DFT results

We ran r2SCAN on LaIr6Ge3Si (P-6m2) and found that its ρλ product along the least favorable axis is 28.7 ×10⁻¹⁶ Ω m².